Computed values

Formula, Case, Theory, Remark, s-projected atomic spin population (PAW sphere) [electrons], p-orbital spin population in the atom's PAW sphere [electrons], d contribution to the atomic spin moment inside the PAW sphere [electrons]
amorphous InGaZnO4 with a low mass density of 5.53 g cm⁻³, "Zn atom (neighbours O at 1.93, 1.99, 2.02 and 2.14 Å; nearest metal Zn at 2.71 Å; 3.87 Å from the defect) at an O vacancy holding one H (charge 0; as H on metal; the missing O was bonded to 2 In and 1 Ga; nearest metals Ga at 1.7 Å, In at 2.6 Å, Ga at 2.9 Å, Zn at 3.2 Å and Ga at 3.5 Å)", LAK on r2SCAN geometries, a learned potential made the glass; it may ionize in a larger cell; this form is never the stable one in HSE06, 0.005, 0.001, 0.003